Calculated properties

With r2SCAN meta-GGA, we obtain for the (02-21) Hf9N4S8 surface [#164] a surface energy of 1.0 J/m². Calculations on the (111) Pt2TiLi surface [#225] with DFT (PBEsol) yield a surface energy of 1.6 J/m². With DFT (PBEsol), we obtain for the (10-11) GaNi2Mg3La3 surface [#189] (spin-unpolarized) a surface energy of 1.0 J/m². Calculations on the (111) surface of Co2WAl [Fm-3m] with r2SCAN meta-GGA yield a surface energy of 2.7 J/m².